crystal; space group; functional; result
RbLi2Be2F7; P21/c, no. 14; r²SCAN; "DOS effective mass md* of the conduction band 0.63 m_0; effective conduction band density of states (300 K) 1.2e+19 cm⁻³; energy difference between the first and second conduction bands 0.90 eV; hole eff. mass 15 m_0; m*_DOS,h 14 m_0; effective DOS Nv (T = 300 K) 1.4e+21 cm⁻³"
CsSrTiI6; P1; r²SCAN+U+rVV10; "DOS effective mass md* of the conduction band 4.6 m_0; effective conduction band density of states (300 K) 2.5e+20 cm⁻³; energy offset of the next same-spin conduction band 0.06 eV; E_CBM(opposite spin) − E_CBM 0.70 eV; hole eff. mass 4.4 m_0; m*_DOS,h 3.1 m_0"
PbHgCl4; C2/c; r²SCAN+rVV10; "DOS effective mass md* of the conduction band 1.4 m_0; effective conduction band density of states (300 K) 4.4e+19 cm⁻³; energy difference between the first and second conduction bands 0.68 eV; hole eff. mass 1.4 m_0; m*_DOS,h 1.4 m_0; effective DOS Nv (T = 300 K) 4.1e+19 cm⁻³"
Rb3Nd2PmS6; C2/m; r²SCAN+rVV10; "DOS effective mass md* of the conduction band 1.4 m_0; effective conduction band density of states (300 K) 4e+19 cm⁻³; energy difference between the first and second conduction bands 0.45 eV; hole eff. mass 0.98 m_0; m*_DOS,h 1.8 m_0; effective DOS Nv (T = 300 K) 6.1e+19 cm⁻³"
C7H8CdN4O5S; P21, no. 4; r²SCAN+rVV10; "DOS effective mass md* of the conduction band 4.1 m_0; effective conduction band density of states (300 K) 2.1e+20 cm⁻³; energy difference between the first and second conduction bands 0.00 eV; hole eff. mass 13 m_0; m*_DOS,h 12 m_0; effective DOS Nv (T = 300 K) 1.1e+21 cm⁻³"
PbSmInBr6; P-31c; r²SCAN+rVV10; "DOS effective mass md* of the conduction band 5.2 m_0; effective conduction band density of states (300 K) 3e+20 cm⁻³; energy difference between the first and second conduction bands 0.00 eV; hole eff. mass 1.4 m_0; m*_DOS,h 1.5 m_0; effective DOS Nv (T = 300 K) 4.6e+19 cm⁻³"
Ag2Al2SeS3; C2; r²SCAN; "DOS effective mass md* of the conduction band 0.23 m_0; effective conduction band density of states (300 K) 2.7e+18 cm⁻³; energy difference between the first and second conduction bands 0.76 eV; hole eff. mass 1.9 m_0; m*_DOS,h 4.5 m_0; effective DOS Nv (T = 300 K) 2.4e+20 cm⁻³"
LiAgMnI4; I-4, no. 82; r²SCAN+U+rVV10; "DOS effective mass md* of the conduction band 0.49 m_0; effective conduction band density of states (300 K) 8.6e+18 cm⁻³; energy offset of the next same-spin conduction band 0.05 eV; E_CBM(opposite spin) − E_CBM 0.08 eV; hole eff. mass 1.3 m_0; m*_DOS,h 1.9 m_0"
Ce3CuSnS7; P63, no. 173; r²SCAN; "DOS effective mass md* of the conduction band 7.0 m_0; effective conduction band density of states (300 K) 4.6e+20 cm⁻³; energy offset of the next same-spin conduction band 0.00 eV; E_CBM(opposite spin) − E_CBM 0.26 eV; m*_DOS,h 34 m_0; effective DOS Nv (T = 300 K) 4.9e+21 cm⁻³"
K2BaNpF8; I-4m2, no. 119; r²SCAN; "DOS effective mass md* of the conduction band 37 m_0; effective conduction band density of states (300 K) 5.6e+21 cm⁻³; energy offset of the next same-spin conduction band 0.00 eV; E_CBM(opposite spin) − E_CBM 0.99 eV; m*_DOS,h 42 m_0; effective DOS Nv (T = 300 K) 6.7e+21 cm⁻³"
C30H30N2O16Tm2; P-1, no. 2; r²SCAN+rVV10; "DOS effective mass md* of the conduction band 13 m_0; effective conduction band density of states (300 K) 1.1e+21 cm⁻³; energy difference between the first and second conduction bands 0.13 eV; hole eff. mass 11 m_0; m*_DOS,h 8.2 m_0; effective DOS Nv (T = 300 K) 5.9e+20 cm⁻³"
NbOsSb; F-43m, no. 216; r²SCAN; "DOS effective mass md* of the conduction band 0.65 m_0; effective conduction band density of states (300 K) 1.3e+19 cm⁻³; energy difference between the first and second conduction bands 1.65 eV; hole eff. mass 0.57 m_0; m*_DOS,h 2.3 m_0; effective DOS Nv (T = 300 K) 8.7e+19 cm⁻³"